Simulation summary

Compound & Space group & Case & Method & Remark & Result & measured \\
\hline
CrRu$_5$ (010) surface & Cm & 5.3 Å film & PBEsol & - & γ$_{surf}$ 3.61 J/m² & - \\
Ag2GeS3 & Cc & - & PBEsol+D3(BJ) & doubtful: it includes the strain energy of another functional's geometry & enthalpy of formation -0.25 eV/atom & Ag2GeS3 (Cmc21): formation enthalpy -198 kJ/mol (298 K, EMF) \\
AlY$_2$Zn & P4/mmm & neutral point defect V$_{\mathrm{Y}}$, 32-atom cell, from the pure elements & PET-OMat-S (machine-learned potential) & - & ΔE$_f$ 2.05 eV & - \\
Pd$_3$SiSr$_3$ & P$\bar{1}$ & neutral point defect V$_{\mathrm{Si}}$, 28-atom cell, from the pure elements & PBEsol & - & ΔE$_f$ 2.05 eV & - \\
Hf$_5$Te$_4$ (110) surface & I4/m & 22.5 Å film & N12 & - & DOS within ~0.2 eV of E$_F$ 0.553 states/eV per atom & - \\
CuMnTe2 & P-4m2 & neutral Cu interstitial, 32-atom cell & HSE06 & - & net spin magnetisation per cell 33 Bohr magnetons; maximum atom-resolved spin moment 4.476 Bohr magnetons & - \\
Ti$_2$W$_3$ & - & slab model of the (0001) surface, about 9 Å thick ({111} on the underlying cubic axes) & PBEsol & - & DOS within ~0.2 eV of E$_F$ 1.276 states/eV per atom & - \\
Al$_3$Cu$_2$Rh (101) surface & P4/mmm & 11.4 Å film & r2SCAN & - & DOS within ~0.2 eV of E$_F$ 0.296 states/eV per atom & - \\
HfPTi & P31m & - & HSE06 & - & DOS within ~0.4 eV of E$_F$ 0.636 states/eV per atom & - \\
AuInTe$_2$ (100) surface & P2$_1$ & 13.7 Å film & HSE06 & - & electron affinity χ 4.57 eV & - \\
IrMo$_3$Pt$_2$ (100) surface & P2/m & 4.9 Å film & LDA & - & DOS within ~0.2 eV of E$_F$ 0.839 states/eV per atom & - \\
Mo$_{13}$W$_2$ (001) surface & P$\bar{1}$ & 12.8 Å film & HSE06 & - & calculated band gap 0.00 eV & - \\